At the HSE06 level, γ-manganese(IV) oxide(001) [No. 12] (film thickness 10.5 Å) (remark: not the ground state) shows a net moment of 1.0 μB/atom.